gaseous La(iPrCp), name: (isopropylcyclopentadienyl)lanthanum / ωB97M-V//ωB97X-D3(BJ) (remark: a ground state's spin is unsure; spin-contaminated; not a one-electron transition, so may not be a spectrum's first strong band) / La 6s share of the orbital emptied by vertical ionization: 67 % / La 5d share of the orbital emptied by vertical ionization: 26 % / share of the orbital emptied by vertical ionization that lies outside the free atoms' occupied shells: 5 % / root-mean-square radius of the orbital emptied by vertical ionization: 2.4 Å